CuCl<sub>4</sub> (P2<sub>1</sub>/c)
functional: r2SCAN+rVV10
formation energy per atom: -0.5 eV per atom

double perovskite Cs<sub>2</sub>CuSbCl<sub>6</sub>
functional: r2SCAN+rVV10
formation energy per atom: -1.6 eV per atom

Sb2TeI (R-3m)
functional: r2SCAN+rVV10
formation energy per atom: -0.2 eV per atom

CaZrSiO<sub>5</sub> (C2/c)
functional: r²SCAN
formation energy per atom: -3.4 eV per atom